Calculated properties

Formula; Space group; Theory; Theoretical density [g/cm³]; Nearest-neighbor distance averaged over all atoms [Å]; Unit-cell parameter a [Å]; Average Tl-site bond length (11 nearest neighbors) [Å]
MnTl12; Im-3; r²SCAN; 11.03; 3.276; 9.106; 3.405